Calculated properties

r2SCAN+rVV10 gives the β-Si3N4(10-10) surface bearing 4.5 NH2 and 4.5 NH per nm², with adsorbed HF (undissociated, 0.76 molecules/nm²) an E_def(surface) of 0.24 eV, a molecular deformation energy on adsorption of 0.34 eV, an adsorbate-surface interaction energy relative to the deformed fragments of -1.45 eV, a nonlocal dispersion component of E_ads of -0.08 eV, a ΔE_ZPE on adsorption of 0.05 eV and a highest harmonic vibrational frequency of the adsorbate of 1894 cm-1.
r2SCAN ΔSCF on r2SCAN+rVV10 geometries predicts that a Cl atom (bonded to Hf; one of 2 alike) of intact adsorbed HfCl4 on hydroxylated monoclinic ZrO2(-111), with 4.5 bridging OH per nm² (coverage 0.75 per nm²) (remark: not checked against measurements; a bond of the surface opens) has a ΔE_B(Cl 2p3/2) relative to Hf-bonded Cl in HfCl4 gas of -3.09 eV, an initial-state part of BE(Cl 2p3/2) − BE(2p3/2 of Hf-bonded Cl in HfCl4 gas) of -2.05 eV and a core-hole screening part of the Cl 2p3/2 CLS relative to Cl bonded to Hf in an isolated HfCl4 molecule of -1.04 eV.
HSE06 on r2SCAN geometries gives an O atom (bonded to 1 In and 3 Zn; 2.91 Å from the defect) at an O vacancy holding one H (charge +1; as H on metal; the missing O was bonded to 4 In; nearest metals In at 1.9 Å, In at 2.2 Å, In at 2.5 Å, Zn at 2.9 Å and In at 2.9 Å) in amorphous In-Zn oxide (In:Zn = 1:2) (remark: such values missed their lab check; a learned potential made the glass) a ¹⁷O quadrupolar coupling constant C_Q of -2.24 MHz.
r2SCAN ΔSCF on r2SCAN+rVV10 geometries predicts that a C atom (in C4H10AlO4; bonded to H, O and 2 C) of the adsorbed product of the step O-AlMe(OiPr)* + O3 → O-Al(OiPr)(CH2-OOOH)* (earlier: AlMe2(OiPr) monomer binds at O-H and loses Me as CH4) on α-cristobalite SiO2(101) surface with 4.9 single silanol groups per nm² (coverage = 0.61/nm2) (remark: its lab check passed, but had no case like this; the product may have lower forms) has a C 1s core-electron binding energy (CEBE) from the adsorbate-free substrate's vacuum level on a scale anchored to one measured line of 291.89 eV.
harmonic transition-state theory on RPBE//rev-vdW-DF2 gives cyclo[CH(O)CHCHCHCHCHCHCH]* + O* → cyclo[C(O)CHCHCHCHCHCHCH]* + OH* on Cu(111) a log₁₀(k_1/s⁻¹), forward step, per site with θ = 1 for each adsorbed reactant, T = 200 °C of 9.1, a log₁₀(k_1/s⁻¹), forward step, per site with θ = 1 for each adsorbed reactant, T = 300 °C of 9.9, a log₁₀(k_1/s⁻¹), forward step, per site with θ = 1 for each adsorbed reactant, T = 400 °C of 10.4 and a 300 °C reverse rate constant per site at unit coverages, log10(k/s⁻¹) of -0.2.
DD-RSH-CAM predicts that interstitial Cu in rutile MgF2 (P42/mnm) (remark: a lower state may be missing; this method missed its lab check on levels) has a ZPL energy for hole capture by the +1 charge state of 8.19 eV, a lattice relaxation energy for hole capture by the +1 charge state of 2.23 eV, a mean energy of the phonons coupled to hole capture by a centre of charge +1 of 60 meV, a lower-bound Huang-Rhys factor for capture of a hole by the defect with charge +1 of 37.3, a ΔE_b (classical, nonradiative hole capture, q = +1) of 3.99 eV and a peak emission energy E_em for hole capture at charge +1 (if radiative) of 5.96 eV.
ωB97M-V//ωB97X-D3(BJ) gives gaseous Ni(MeCp)(allyl) (name: (allyl)(methylcyclopentadienyl)nickel) a weight of Ni-centered 3d orbitals in the vertical-ionization hole orbital of 61 %, a weight of C-centered 2p orbitals in the vertical-ionization hole orbital of 35 % and a r.m.s. radius of the orbital that loses an electron on vertical ionisation of 1.5 Å.
r2SCAN+rVV10 gives one Ne atom in glassy HfO2 (remark: not checked against measurements; a learned potential made the glass; in some cells a structure isn't fully relaxed) an E_sol (most stable site, vs. free gas, < 0 if bound, median of 5 cells) of 0.35 eV and a solution energy E_sol including ZPE at the lowest-energy site (vs. the free gas, negative = bound, median of 5 cells) of 0.39 eV.
scalar-relativistic MP2 predicts that an isolated neutral Ir–Hg atom pair (lowest state found, referenced to the free atoms) (remark: not checked against measurements; lacks spin-orbit coupling, which matters here; less sure, as one determinant describes the pair poorly) has an E_int at R = 1.3 Å of 93.86 eV and an E_int at R = 2 Å of 3.511 eV.
transition-state theory on rev-vdW-DF2//r2SCAN+rVV10 gives the reaction Hf(NEtMe)4 → Hf(NEtMe)3* + NEtMe* (Hf(NEtMe)4 = tetrakis(ethylmethylamido)hafnium) on W(110), with half a layer of O in threefold hollows (2×1) (1.13 nm² cell, gas at 10 Pa) (remark: this method missed its lab check on sticking probabilities; crowded by its periodic images; the product can fall back, so it assumes a further step that takes 1 s) a base-10 logarithm of the per-site net rate in s⁻¹ at 150 °C, assuming no competing reactions of 4.1, a base-10 logarithm of the per-site net rate in s⁻¹ at 250 °C, assuming no competing reactions of 4.1, a base-10 logarithm of the per-site net rate in s⁻¹ at 350 °C, assuming no competing reactions of 3.2 and a base-10 logarithm of the per-site net rate in s⁻¹ at 450 °C, assuming no competing reactions of 0.2.
HSE06 on r2SCAN geometries gives an O atom (bonded to 1 In, 1 Ga and 1 Zn; 2.99 Å from the defect) at interstitial H (charge -1; as H on metal; nearest metals Ga at 1.6 Å, In at 2.2 Å, Zn at 3.2 Å, Zn at 3.3 Å and Zn at 3.3 Å) in amorphous 3:1:2 indium-gallium-zinc oxide (remark: such values missed their lab check; a learned potential made the glass; usually not the lowest form at this charge) a ¹⁷O quadrupolar coupling constant C_Q of 4.04 MHz.
r2SCAN+rVV10 gives Y_Al–O_N pair at the 180° (10-10) domain wall in wurtzite AlN (zigzag IDB* with a defect of charge +1 per 93 Å² of wall, located at (0.333, 0.667, 0) and (-0.333, 0.333, 0) in non-polar parent coordinates) a shortest bond length of Y at its most favorable position at the domain wall of 2.12 Å, an Y Bader charge at the energetically favored wall site of 2.00 e, a shortest bond length of O at its most favorable position at the domain wall of 1.86 Å, an O Bader charge at the energetically favored wall site of -1.72 e, a minimum bond length at Y in the domain where the defect is lowest in energy of 2.13 Å and a Q_B(Y), lower-energy domain of 1.99 e.
RPBE//rev-vdW-DF2 gives MoF on Mo(111) (remark: the same calculation in rev-vdW-DF2 missed its lab check) a formation energy relative to Mo(s), HF(g) and H2(g) of -1.38 eV.
r2SCAN+rVV10 gives polar orthorhombic (Pca21) Hf0.5Zr0.5O2 with Ca on 6.25% of the cation sites and compensating vacancies on 3.12% of the O sites ((111) film at 0% biaxial strain, one quasi-random Hf15Zr15Ca2O62 cell, single domain, axis 1 the long one and 3 along the polarization as counted from fluorite) an e33^clamped-ion of 0.55 C m⁻², an internal-strain part of the piezoelectric stress constant e33 of -1.71 C m⁻² and a clamped-ion elastic constant C33 of 420 GPa.
rev-vdW-DF2//r2SCAN+rVV10 predicts that a neutral Zn atom on In's site in InP(001)-(2×2), H-covered (1 H atom per dimer, A_cell = 1.39 nm²) (remark: r2SCAN+rVV10 missed its lab check; a carrier lies partly on the slab's underside) has a segregation energy from the tenth atomic layer to the second atomic layer (negative if favourable) of -0.10 eV, a segregation energy from the tenth atomic layer to the fourth atomic layer (negative if favourable) of -0.17 eV, a segregation energy from the tenth atomic layer to the sixth atomic layer (negative if favourable) of -0.05 eV and a segregation energy from the tenth atomic layer to the eighth atomic layer (negative if favourable) of -0.04 eV.
r2SCAN+rVV10 predicts that an inhibitor layer of butylphosphonic acid (bound by BuPO3H2 → PC4H10O3* + H*) on OH-covered wurtzite CoO(0001) (5.7 bridging OH/nm²) as a model for the native oxide on Co (supercell area 1.40 nm², surface density 0.7 molecules per nm²) (remark: some protons have moved) has a highest occupied state of the slab referenced to the vacuum level of -3.97 eV and an E_CBM − E_vac of the slab of -3.09 eV.
r²SCAN predicts that interstitial fluorine at an asymmetric 70° grain boundary in hexagonal close-packed ruthenium, boundary planes (10 -6 -4 1)/(8 -6 -2 -9) (site 2 of 79, sorted from most to least stable with an ML potential, 0.99 solute atoms nm⁻²) (remark: not checked against measurements) has an energy of segregation from the most favorable bulk Ru site (negative for exothermic segregation) of -2.89 eV.
rev-vdW-DF2 predicts that the NiSi(111) slab with one Cu atom substituted at the Si site 0.3 Å below its Ni/Si-terminated surface (crystal axes b, a, c in order of increasing length) (remark: this method missed its lab check on pure metals) has a substitution energy of Cu for Si relative to bulk Cu and bulk Si of 1.11 eV and an energy of the impurity at this site relative to the same kind of site 4.9 Å deep (negative means more stable here) of -0.12 eV.
r2SCAN with half a core hole predicts that an O atom (of a hydroxyl; neighbours Zn at 2.00 Å (which has 4 O), Zn at 2.03 Å (4 O), Zn at 2.08 Å (6 O); H at 1.002 Å; 1.0 Å from the defect) at interstitial H (charge +1; as a hydroxyl; nearest metals Zn at 2.4 Å, Zn at 2.4 Å, Zn at 2.5 Å, Zn at 2.7 Å and Zn at 2.8 Å) in amorphous In-Ga-Zn oxide (In:Ga:Zn = 1:1:4) (1 eV broadening, energy scale calibrated to ZnO's measured peak) (remark: such values missed their lab check; a learned potential made the glass) has an O K-edge absorption onset at a cross section of 0.25 Mb of 533.56 eV, an O K-edge XAS intensity-weighted average energy (IWAE, 528–548 eV) of 540.38 eV, an energy position of peak 1 of 2 in the O K-edge X-ray absorption near-edge structure of 540.8 eV and a hν at the 2nd of 2 O K-edge absorption maxima of 545.6 eV.
HSE06+D3(BJ)//r2SCAN+rVV10 gives In_4 on clean α-Al2O3(0001) (most stable cluster geometry obtained, surface reaction not included) (remark: the same calculation in r2SCAN+rVV10 missed its lab check; the flat form isn't level) an energy gain per atom on clustering of isolated adatoms (positive if clustering is favorable) of 0.50 eV, a cluster binding energy per atom with respect to atoms in vacuum (> 0 if bound) of 2.25 eV and a ΔE of fission into supported clusters of size 2 and 2 of 0.55 eV.
transition-state theory on ωB97M(2)//PBE0-D3(BJ) predicts that the gas-phase reaction Zn(OEt)2 → ZnH(OEt) + MeCHO (remark: not checked against measurements) has a log10(k∞/s⁻¹) at 200 °C of -3.5, a log10(k∞/s⁻¹) at 300 °C of -0.5 and a log10(k∞/s⁻¹) at 400 °C of 1.5.
detailed balance with unit sticking on RPBE//rev-vdW-DF2 predicts that HCN on Si-terminated CoSi2(111) (remark: the same calculation in rev-vdW-DF2 missed its lab check on binding energies) has a log10(k_des/s⁻¹) at 200 °C of 10.2, a log10(k_des/s⁻¹) at 300 °C of 11.4 and a log10(k_des/s⁻¹) at 400 °C of 12.2.
PBEsol predicts that wz-ZnO with a cation-site Sr concentration of 16.7% (σ = 0, Zn40Sr8O48 SQS (one configuration), homogeneous P reversal, wurtzite → h-BN-like → inverted wurtzite) (remark: not checked against measurements) has a ferroelectric switching energy barrier of 131.8 meV per formula unit, a total energy change on polarization reversal with the dopant configuration frozen of 5.2 meV per formula unit and a P_s along c (ΔP/2) of 76.2 μC cm⁻².
HSE06 gives Sn_{As} in zinc-blende AlAs (F-43m) (remark: not checked against measurements) a q_max (stable charge states) of 1 e and a lowest stable net charge of -1 e.